Simulation summary

HfGeS (space group P4/nmm), (100) surface, 9.0 Å film by SCAN+rVV10 => electron work function 4.6 eV
α-CrSr2O4 (space group I4/mmm), (001) surface, 6.3 Å film by GGA-PBEsol => electron work function 2.6 eV
AlZn2AgSe4 (space group I-42m), substitutional Ga on the Al site, 1 in 5 by AM05 (remark: doubtful: it includes the strain energy of another functional's geometry) => substitution energy E_sub 0.5 eV
TlHgCl, film, in (100) orientation,, about 9 Å thick (on the ordered crystal's own axes) by DFT-LDA => computed lowest direct bandgap 1.815 eV
Pb4SSe3 (space group P21/m), (001) surface, 12.1 Å film by HSE06 hybrid DFT => computed VBM–CBM gap 1.6 eV
Y4C2Te, film, in (11-20) orientation,, about 7 Å thick (on the ordered crystal's own axes), with Se for the outermost Te by HSE06 hybrid DFT (remark: doubtful) => electron work function 2.7 eV
Sn2Ge9Si5 (space group Cm), substitutional Ga on the Ge site (site 2 of 9), 1 in 27 by DFT-LDA => substitution energy E_sub 0.1 eV
Cs2Sb2Al2O7 (space group P-3m1), substitutional Ba on the Cs site, 1 in 6 by DFT-LDA (remark: doubtful) => total spin moment per cell 0.046 Bohr magnetons, maximum spin magnetic moment on a single atom 0.002 Bohr magnetons
InPtY2 (space group P4/mmm), (110) surface, 10.0 Å film by GGA-PBEsol => electron work function 3.4 eV
BiGdO4 (space group C2/c), substitutional Sb on the Bi site, 1 in 4 by GGA-PBEsol => lattice parameter a 7.166 Å, unit-cell parameter b 11.10 Å, cell parameter along the c axis 5.212 Å, ⟨d⟩ from the doped site to its 6 NNs 2.048 Å, relative change in volume per atom -1.363 %
SnCs2Cl6 (space group P-3m1), (10-10) surface, 12.5 Å film by r2SCAN+SOC => CBM depth below vacuum 3.3 eV
SnGe8C (space group Cm), neutral Ge interstitial, 30-atom cell by r2SCAN meta-GGA => maximum displacement of a host atom from its unrelaxed position 2.027 Å
CsHO (space group Pnma), (100) surface, 8.8 Å film by WC (remark: doubtful) => computed lowest direct bandgap 3.315 eV
Nb3Te4 (space group P63/m), substitutional Bi on the Nb site, 1 in 12 by vdW-DF2 => density of states N(E) averaged over approximately EF ± 0.4 eV 0.489 states/eV per atom
CaSrSeS3 (space group Aem2) by mBEEF => average electron effective mass 0.51 m_e
Pt2HfS3Se3 (space group P3m1), substitutional P on the S site (site 1 of 3), 1 in 12 by DFT-LDA (remark: doubtful: the moment doesn't fit the electron count, so bands are partly filled on this k-mesh) => total spin moment per cell 0.552 Bohr magnetons, maximum spin magnetic moment on a single atom 0.087 Bohr magnetons